At the r2SCAN+rVV10 level, the reaction O-H* + TaCl5 → O-TaCl4* + HCl (first ligand exchange) on hydroxylated (0001) surface of α-Al2O3 with a bridging OH density of 15.3 nm⁻² (slab model with a 1.37 nm² lateral cell) shows a zero-point correction to the activation barrier (from an intermediate) of -0.10 eV, a zero-point correction to the transition-state energy (relative to the separated reactants) of -0.12 eV, a zero-point correction to the adsorption energy before reaction of -0.02 eV and a zero-point correction to the reaction energy (from the separated reactants to the separated products) of -0.15 eV.
At the RPBE//r2SCAN+rVV10 level, the reaction Si3H8(g) → SiH(SiH3)2* + H* (dissociative adsorption) at the two atoms of one dimer (bare Si and bare Si) on otherwise H-covered Si(001)-2×1 (2.36 nm² cell) (remark: r2SCAN+rVV10 missed its lab check on barriers) shows an activation barrier (from the adsorbed state) of 0.17 eV, a transition-state energy (relative to the separated reactants) of 0.36 eV, a reverse barrier of 2.05 eV and an overall barrier (largest rise from any state to a later one) of 0.36 eV.
At the PBE0-D3(BJ)//ωB97X-D3(BJ) level, the reaction MgI(NH2)(g) + e⁻ → MgI⁻(g) + NH2(g) (remark: not checked against measurements) shows a thermochemical threshold energy at 0 K of 1.62 eV.
According to r2SCAN+rVV10, a C atom (in C3H5O; bonded to 2 H and 2 C) of reacted EtCOOH (split into C3H5O (on Co and Si) and OH (on Si)) on adsorbate-free CoSi2(111) cut to expose an intact Si-Co-Si sandwich layer (0.91 nm⁻² coverage) (remark: other products may be lower) has a bond length C-H of 1.09 Å, a shortest bond length C-C of 1.50 Å, a longest bond length C-C of 1.53 Å and a height above the adsorbate-free surface's top heavy atom of 2.6 Å.
At the optB88-vdW//r2SCAN+rVV10 level, the reaction O-H* + Ru(chd)(CO)3 → O-Ru(CO)3(chd·H)* (Ru(chd)(CO)3 = tricarbonyl(1,3-cyclohexadiene)ruthenium) on hydroxylated m-ZrO2(-111) with 4.5 × 10¹⁴ bridging OH/cm² (1.33 nm² of surface per supercell) (remark: r2SCAN+rVV10 missed its lab check on barriers; a lower path may exist) shows an activation barrier (from the adsorbed state) of 2.00 eV and a transition-state energy (relative to the separated reactants) of 1.10 eV.
According to r2SCAN+rVV10, polar orthorhombic (Pca21) HfO2 with La on 3.12% of the cation sites, Al on 3.12% of the cation sites and compensating vacancies on 1.56% of the O sites (stress-free, one quasi-random Hf30LaAlO63 cell) (remark: not checked against measurements) has a mean optical permittivity of 4.70.
At the LAK on r2SCAN geometries level, an O atom (bonded to 2 In and 1 Ga; 3.05 Å from the defect) at an O vacancy holding two H (charge +2; as one H on metal and a hydroxyl; the missing O was bonded to 1 In and 2 Ga; nearest metals Ga at 1.7 Å, Ga at 2.2 Å, In at 2.4 Å, In at 3.2 Å and Ga at 3.4 Å) in amorphous oxide of In and Ga in the atomic ratio 3:1 (remark: such values missed their lab check; a learned potential made the glass; includes a lasting rearrangement of the glass) shows a quadrupole coupling C_Q of ¹⁷O of 4.12 MHz.
At the RPBE on r2SCAN geometries level, substitutional copper (CuW) in tungsten (W) [Im-3m, #229] (remark: not checked against measurements) shows a solution energy (against bulk Cu) of 1.40 eV.
At the ωB97M-V//r2SCAN+rVV10 level, AlMe2Cl adsorbed on GaAs(100)-(2×2), ending in As dimers with one H each (adsorbed without dissociation, 0.78/nm²) (remark: not checked against measurements; counts from the monomer, though the vapour can be largely dimers) shows an adsorption energy (negative if bound) of -1.20 eV.
According to transition-state theory on r2SCAN on r2SCAN+rVV10 geometries, one HCl molecule in amorphous SiOCN with 11% H (modelled as Si40O40N18C10H14) (remark: not checked against measurements; the glass is a bond-switching model; may hold only below about 10^3 Pa; for the intact gas, which may also react with the glass; uncertain by an order of magnitude or more; a real film may be far more permeable) has a log10 of the permeability in mol/(m s Pa) (dilute gas, 25 °C, median over 5 cells) of -39.5.
At the PW6B95-D3(BJ)//ωB97X-D3(BJ) level, the gas-phase abstraction Ru(EtCp)(dmpd) + H → Ru(cyclo[C(CH2CH2)CHCHCHCH])(dmpd) + H2 (dmpd: 2,4-dimethylpentadienyl) (remark: the same calculation in ωB97M-V missed its lab check on activation energies; the saddle lies below the separated products) shows an activation enthalpy at 298 K (from separated reactants, doublet path) of 27.6 kJ/mol.
At the r2SCAN+rVV10 level, a shorted capacitor of polar (Pca21) Hf0.5Zr0.5O2 (001) between Si-ended CoSi2(001) electrodes (4 cation planes thick, ordered alloy, fluorite-type CoSi2 strained to fit the film, abrupt single-domain model, polarization counted from cubic fluorite) (remark: not checked against measurements; the electrode is strained by up to 5.1%; rough, as the film has no bulk-like middle) shows an out-of-plane polarization in the film's middle as a share of the bulk's of 99 %.
At the HSE06 on r2SCAN+rVV10 geometries level, the MoS2/Ga2S3 heterobilayer with polar α-In2Se3-type Ga2S3 (2×2/√3×√3 stacking, 30° rotation, mismatch taken up by the polar layer, its sixfold-coordinated side facing MoS2 and its dipole pointing away) (remark: not checked against measurements) shows a theoretical band gap of 1.4 eV.
At the HSE level, a magnesium–oxygen defect pair (MgSi–ON) in beta-silicon nitride [P6_3/m, #176] (most stable geometry for each charge state) (remark: the supercell may bias an open shell's anisotropy; not checked against measurements) shows a lowest principal value of the elastic dipole (positive if it expands the crystal) (charge +1, Fermi level at the valence band top) of 10.4 eV, a middle principal value of the elastic dipole (positive if it expands the crystal) (charge +1, Fermi level at the valence band top) of 11.5 eV and a highest principal value of the elastic dipole (positive if it expands the crystal) (charge +1, Fermi level at the valence band top) of 18.6 eV.
At the RPBE-D3//r2SCAN+rVV10 level, clean monoclinic HfO2(-111) substrate after XeF2 adsorption (coverage 0.76 per nm², reacted: split into Xe (on Hf) and 2 × F (on Hf), 2 Xe-F bonds opened) (remark: not checked against measurements; other products may be lower) shows a reactive adsorption energy from the gas (negative if exothermic) of -2.18 eV.
At the B2GP-PLYP-D3(BJ)//ωB97X-D3(BJ) level, the gas-phase dissociative ionization e⁻ + AlPhCl2 → AlPhCl + Cl⁺ + 2 e⁻ (remark: not checked against measurements) shows a thermochemical threshold energy at 0 K of 17.96 eV.
At the ωB97M-V//ωB97X-D3(BJ) level, the gas-phase ion-pair formation e⁻ + HOCH2CH2OH → CH2OH⁺ + CH2OH⁻ + e⁻ (parent molecule: ethylene glycol) (remark: not checked against measurements) shows a thermochemical threshold energy at 0 K of 11.26 eV.
According to HSE06+rVV10 on r2SCAN+rVV10 geometries, one Pd atom on free-standing monolayer graphene with a single C vacancy at 6% biaxial stretching (remark: not checked against measurements; leaving the opening costs more) has a barrier to pass through the sheet from where it lands of 1.26 eV.
According to a collision-limit estimate on PBE0-D3(BJ) with Lindemann falloff, the gas-phase reaction Al(CH3CH(CH2)CH3)2(CH2CHCH2) → Al(CH3CH(CH2)CH3)(CH2CHCH2) + CH3CH(CH2)CH3 (remark: not checked against measurements) has a log10 of an upper bound on the rate constant in s⁻¹ (300 °C, in 100 Pa of N2) of -6.2.
At the RPBE ΔSCF on r2SCAN+rVV10 geometries level, a Cl atom (bonded to Mo, and to Ir of the surface; Cl-Mo 2.57 Å, Cl-surface Ir 2.38 Å; one of 2 alike) of intact adsorbed MoOCl4 on pristine Ir(111) (0.98 nm⁻² coverage) (remark: its lab check passed, but had no case like this; partly dissociated, with a bond stretched by over 18%; at best metastable, as a reacted form is lower) shows a core-level Cl 2p3/2 binding energy (from the Fermi level, calibrated to one measured line) of 198.11 eV.
According to optB88-vdW//rev-vdW-DF2, Al(CH3)3* → Al(CH3)2* + CH3* on CH3-precovered, Al-terminated θ-CuAl2(001) (6.8 CH3/nm²) (slab area 1.46 × 10⁻¹⁴ cm² per cell) (remark: the same calculation in rev-vdW-DF2 missed its lab check on clean surfaces' barriers; the surface itself rearranges; the layer rearranges into a higher form than its reference, and a lower one may exist) has an activation barrier from the adsorbed reactant of 1.19 eV, a reverse activation barrier from the separately adsorbed products of 0.46 eV and an energy of the transition state relative to the gas-phase reactant of 0.54 eV.
At the r2SCAN+rVV10//rev-vdW-DF2 level, tmm adsorbed on N-terminated ε-TaN(10-11) (tmm: trimethylenemethane) (remark: the same calculation in rev-vdW-DF2 missed its lab check) shows a formation energy (against CH4(g) and H2(g)) of 2.01 eV.
According to rev-vdW-DF2, As in place of one Si atom in the top plane of the Si-terminated MnP-type RhSi(011) surface (lattice constants ordered b < a < c) (remark: this method missed its lab check on pure metals) has a substitution energy (As taken from gaseous AsH3 minus 3/2 H2, Si returned to solid Si) of -0.83 eV and a segregation energy (from the like site 4.2 Å deep, negative if this site is favored) of -0.73 eV.
According to PBEsol on r2SCAN geometries, an extra Rh atom in amorphous MoN (relaxed from the largest voids, mean over sites) (remark: not checked against measurements; a learned potential made the glass; the glass settled further at some sites) has a solution energy (against bulk Rh) of 0.61 eV.
At the RPBE-D3//r2SCAN+rVV10 level, atomic Cl on the unpassivated (001) facet of m-WO3 (adsorbate density 0.92 nm^-2) (remark: not checked against measurements) shows an adsorption energy (negative if bound) of -0.36 eV and an adsorption energy (against half a free Cl2 molecule) of 0.93 eV.
According to HSE06 on r2SCAN+rVV10 geometries, HfO2 (polar orthorhombic Pca2₁) doped with Mg on 3.12% of the cation sublattice and charge-balanced by vacancies on 1.56% of O sites ((001)-oriented film at +1% epitaxial strain, biaxial, one Hf31MgO63 special quasirandom structure, uniform switching in which polar layers become spacers and vice versa) has a theoretical band gap (at the transition state) of 5.2 eV.
At the r2SCAN+rVV10 level, the etch step *InF + HF(g) → *InF-F + H (on 1 O) (HF splitting its H-F bond; once the site has reacted with 1 HF) on clean a-InGaZnO4 surface (at a site with one In that starts bonded to O at 1.98, O at 2.07, O at 2.15, O at 2.56 and F at 2.09 Å, 1.16 nm² cell) (remark: not checked against measurements; one patch of a glass that a learned potential made) shows an adsorption energy before reaction (negative if bound) of -1.37 eV and a reaction energy (from the separated reactants to the product) of -1.53 eV.
At the scalar-relativistic r2SCAN level, an isolated neutral Zn–Kr atom pair (lowest electronic state found, relative to the separated-atom limit) (remark: not checked against measurements) shows an interaction energy (0.25 Å apart) of 10950.1 eV, an interaction energy (0.3 Å apart) of 7146.3 eV, an interaction energy (0.35 Å apart) of 4739.5 eV, an interaction energy (0.4 Å apart) of 3296.9 eV, an interaction energy (0.45 Å apart) of 2369.2 eV and an interaction energy (0.5 Å apart) of 1726.1 eV.
According to PBEsol on rescaled r2SCAN geometries, the V_Pd–H complex in palladium silicide (Pd2Si) [P-62m, #189] (energetically preferred Pd site, 2 Pd in the coordination shell of H) (remark: not checked against measurements) has a binding energy of interstitial H to the vacancy (positive if they attract, without zero-point energy) of 0.36 eV and a binding energy of interstitial H to the vacancy (positive if they attract, with zero-point energy from r2SCAN) of 0.34 eV.
According to transition-state theory on rev-vdW-DF2//r2SCAN+rVV10, the reaction GeCl4(g) → GeCl3* + Cl* (dissociative adsorption) at the two atoms of one dimer (bare Ge and bare Ge) on otherwise H-terminated Si(001)-(2×1) (slab model with a 2.36 nm² lateral cell) (remark: r2SCAN+rVV10 missed its lab check on barriers) has a log10 of the rate constant of crossing the barrier in s⁻¹ (from the adsorbed state, 800 °C) of 11.5 and a log10 of the rate constant of crossing the barrier in s⁻¹ (from the adsorbed state, 1000 °C) of 11.6.
According to LAK + Boltzmann transport with a constant mean free path, Pt5GaP [P4/mmm] (r2SCAN structure) (remark: the same calculation in r2SCAN missed its lab check; the lattice has imaginary phonons at 295 K in one or more functionals) has an apparent carrier density from the size of the mean Hall coefficient at 295 K of 1.10 ×10²² cm⁻³ and a Hall mobility at 295 K per nm of mean free path of 1.54 cm²/(V s).
At the r2SCAN+rVV10 level, (Ba, W) co-doped monoclinic ZrO2 (P21/c) with 6.25% Ba and 6.25% W on the cation sites (fully relaxed, single Zr28Ba2W2O64 SQS) (remark: not checked against measurements) shows a shortest edge of the pseudocubic cell of 5.196 Å, a middle edge of the pseudocubic cell of 5.208 Å and a longest edge of the pseudocubic cell of 5.431 Å.